DFT-HSE06 gives O on C's site next to S on C's site in 4H-SiC (space group P63mc) (in its lowest form at each charge) (remark: a charge isn't stable at this strain; not checked against measurements) an E_form(ε_biax = -2%) − E_form(ε_biax = 0), (001) plane, q = 0 of 943 meV.